Crystal  Symmetry  Functional  Remark  Result
Ba4Sr3Zn  #123  r²SCAN  metallic, and in good metals electrons carry most of the heat  B/G 1.74; longitudinal sound velocity vL 2.53 km/s; shear wave velocity 1.45 km/s; Debye velocity 1.61 km/s; Debye temperature 126 K; minimum phonon thermal conductivity 0.21 W m⁻¹ K⁻¹
S2SeZr  #11  r2SCAN+rVV10 shifted to the HSE06 gap  -  n(0) 2.84; clamped-ion dielectric permittivity ε(∞) 8.09; n at 589 nm 3.08; Δn(λ → ∞) 0.331; birefringence at 589 nm 0.300; direct optical absorption onset E_onset at 1 μm⁻¹ 1.78 eV